Calculations on monoclinic PuCe2Rb2S6 (space group C2/m) with r²SCAN+rVV10 yield a zz component of the Rb electric-field-gradient tensor in its principal axis system of -4.71 ×10²¹ V/m², a Rb quadrupolar asymmetry parameter ηQ of 0.01, an unsigned quadrupole coupling constant (QCC) of Rb of 15.2 MHz and a highest Rb NQR frequency of 7.61 MHz. With r²SCAN+rVV10, we obtain for C15H23NO5 (space group P1) a C11 of 26.7 GPa, a C12 of 11.4 GPa, a C13 of 9.4 GPa, a C22 of 22.1 GPa, a C23 of 10.6 GPa and a C33 of 21.8 GPa. Calculations on trigonal InMgCeBr6 (space group P-31c) with r²SCAN+U shifted to the HSE06 gap yield a refractive index perpendicular to the c axis at 589 nm of 1.85 and a refractive index along the c axis at 589 nm of 1.84. With DFT-HSE06, we obtain for monoclinic manganese(II) tetrafluoroborate (space group C2/m) a computed direct gap Eg^dir of 7.59 eV. With DFT-r2SCAN, we obtain for orthorhombic SnIr4Mg3 (space group Pmmm) a plasma frequency ωp of 6.24 eV, an rms electron group velocity at EF of 9.20 ×10⁵ m/s, a figure of merit ρ0λ of 12.0 ×10⁻¹⁶ Ω m², a minimum plasma energy ħω_p of 5.98 eV, a maximum plasma energy ħω_p of 6.59 eV and a resistivity scaling figure of merit ρλ for the best axis of 10.3 ×10⁻¹⁶ Ω m². Calculations on hexagonal NiSc6Te2 (space group P-62m) with DFT-r2SCAN yield an average Bader volume of Sc of 14.6 Å3, an average Bader volume of Ni of 33.6 Å3 and an average Bader volume of Te of 36.9 Å3. Calculations on PbVF7 (space group P-1) with DFT-HSE06 yield a computed band gap Eg of 3.1 eV. Calculations on orthorhombic Al5Rh6Fe (space group Cmmm) with DFT-r2SCAN yield a ΔEf of -1.0 eV/atom. Calculations on monoclinic silicon disulfide (space group P21/c) with r²SCAN+rVV10 yield an electron occupation of the 3p subshell per silicon atom of 2.2, an electron occupation of the 3p subshell per sulfur atom of 4.5 and a centre of gravity of the occupied S 3p states with respect to the top of the valence band of -2.25 eV. With DFT-r2SCAN, we obtain for monoclinic TlKGe2O6 (space group C2/c) a computed direct gap Eg^dir of 2.14 eV and a computed Eg (with SOC) of 1.98 eV. Calculations on trigonal Ag2CaTe2 (space group P-3m1) with r²SCAN+rVV10 yield a bulk modulus of 50 GPa. With DFT-r2SCAN, we obtain for cubic Tc7U4Ge6 (space group Im-3m) an electron occupation of the 6d subshell per uranium atom of 3.0, a mean energy of the filled uranium 6d states measured from the Fermi level of -3.18 eV, an electron occupation of the 5f subshell per uranium atom of 2.9, a mean energy of the filled uranium 5f states measured from the Fermi level of -1.03 eV, an electron occupation of the 4d subshell per technetium atom of 6.1 and a mean energy of the filled technetium 4d states measured from the Fermi level of -2.18 eV. Calculations on trigonal In3Pt2 (space group P-3m1) with DFT-r2SCAN yield an electron occupation of the 5d subshell per platinum atom of 9.1, a mean energy of the filled platinum 5d states measured from the Fermi level of -3.62 eV, an electron occupation of the 5s subshell per indium atom of 1.0, a mean energy of the filled indium 5s states measured from the Fermi level of -6.53 eV, an electron occupation of the 5p subshell per indium atom of 2.0 and a mean energy of the filled indium 5p states measured from the Fermi level of -4.06 eV. With r²SCAN+U, we obtain for orthorhombic Ni2MgO4 (space group Pbcm) a computed band gap Eg of 0.0 eV. Calculations on RuIr2Ga4 (space group I4/mmm) with DFT-r2SCAN yield an ε2^inter(3 eV) of 12 and an ε2^inter(5 eV) of 5.9. Calculations on orthorhombic zinc fluoride (space group Cmce) with r²SCAN+rVV10 yield an a-axis hole effective mass of 2.5 m₀, a m*h,b of 4.8 m₀ and an effective mass of holes in the c direction of 15 m₀. Calculations on tetragonal Y3Te2S (space group I4/mmm) with r²SCAN+rVV10 yield an intensity reflection coefficient at 450 nm of 18 %, an intensity reflection coefficient at 550 nm of 28 %, an intensity reflection coefficient at 633 nm of 56 % and an intensity reflection coefficient at 650 nm of 60 %. Calculations on monoclinic Ho2SmK3Te6 (space group C2/m) with r²SCAN+rVV10 shifted to the HSE06 gap yield a refractive index at 589 nm normal to the ab plane of 2.58, a refractive index for 589 nm light polarised parallel to the b-axis of 2.89 and a refractive index na at 589 nm of 2.89. With DFT-r2SCAN, we obtain for monoclinic K2BaN4O8 (space group C2/m) a mean atomic volume of 15 Å³/atom. Calculations on tetragonal MgBaPF (space group P4/nmm) with DFT-r2SCAN yield a C11 of 112 GPa, a C12 of 17.8 GPa, a C13 of 35.0 GPa, a C33 of 70.8 GPa, a C44 of 29.7 GPa and a C66 of 32.6 GPa. With DFT-r2SCAN, we obtain for monoclinic Cu2IrLa8 (space group C2/m) an average net Bader charge per La atom of 0.63 e, an average net Bader charge per Ir atom of -1.99 e and an average net Bader charge per Cu atom of -1.53 e. Calculations on tetragonal Au2AgMg3Sc2 (space group P-4m2) with DFT-r2SCAN yield an electron occupation of the 3d subshell per scandium atom of 2.2, a mean energy of the filled scandium 3d states measured from the Fermi level of -1.77 eV, an electron occupation of the 4d subshell per silver atom of 9.8, a mean energy of the filled silver 4d states measured from the Fermi level of -5.38 eV, an electron occupation of the 5d subshell per gold atom of 9.7 and a mean energy of the filled gold 5d states measured from the Fermi level of -5.01 eV. Calculations on rhombohedral PdRh2Cr (space group R-3m) with DFT-r2SCAN yield a largest sphere-integrated spin magnetisation of 2.48 μB. With DFT-r2SCAN, we obtain for Ca3In2Ga3 (space group Cmcm) a closest Ga–Ga contact distance of 2.56 Å, a NN In–Ga separation of 2.76 Å and a NN Ca–Ga separation of 3.20 Å.